DFT results

1. triclinic C8H6ClNO4 [P-1]: r2SCAN+rVV10 shifted to the HSE06 gap photon energy hν at the 1 per micron onset of direct absorption 4.08 eV, calculated energy difference ΔE (absorption onset minus band gap) 0.09 eV, photon energy hν at the 10 per micron onset of direct absorption 4.14 eV, coefficient of direct absorption for 589 nm light 0.00 per μm, ideal PCE at 0.5 μm absorber thickness (direct transitions only) 0.0 %
2. rhombohedral CrO24P6Sb3 [R3]: r2SCAN+U shifted to the HSE06 gap photon energy hν at the 1 per micron onset of direct absorption 4.80 eV, calculated energy difference ΔE (absorption onset minus band gap) 0.70 eV, photon energy hν at the 10 per micron onset of direct absorption 6.07 eV, coefficient of direct absorption for 589 nm light 0.00 per μm, ideal PCE at 0.5 μm absorber thickness (direct transitions only) 0.0 %